Computed values

Task: estimate the DFT (PBEsol) result for the (100) Ga3CuEu surface (I4mm, tetragonal) (6.3 Å film) (remark: not the ground state).
Answer: net magnetization 1.37 μ_B/atom